cubic Fe13Ga3 (100) surface (space group Pm-3m) by r2SCAN => surface energy per unit area 2.01 J m⁻²
rhombohedral Sr4HfO6 (11-20) surface (space group R-3c) by r2SCAN => ionization potential 4.08 eV
ScTiN2 (space group R-3m) by r2SCAN, from the Fermi surface => average Drude plasma frequency 5.69 eV
orthorhombic La3AsS2 (space group Immm) by r2SCAN => theoretical density 5.69 g cm⁻³, E_compound − E_competing phases -2 meV atom⁻¹, density of states at the Fermi level 0.44 per eV per atom
tetragonal Ag2NiF6 (102) surface (space group P42/mnm) by r2SCAN => WF 6.82 eV
orthorhombic silicon monoselenide (space group Pmna) by r2SCAN => formation energy from the elements -0.33 eV per atom
wurtzite lanthanum nitride (space group P63mc) by r2SCAN+rVV10 => formation energy from the elements -1.54 eV per atom; vs experiment: LaN (NaCl type, Fm-3m): formation enthalpy -72 kcal/mol, or -1.56 eV/atom
orthorhombic Ca5NbN5 (space group Pbcm) by r2SCAN => modulus of elasticity in shear 46 GPa, elastic modulus 118 GPa